Computed values

## platinum(II) sulfide (PtS) (P4<sub>2</sub>/mmc), +1.5% (100) biaxial strain, out-of-plane dimension fixed
PBEsol results
mean distance to the nearest neighbour: 2.329 Å
shortest distance from Pt to its first shell of neighbours: 2.327 Å
longest distance from Pt to its first shell of neighbours: 2.335 Å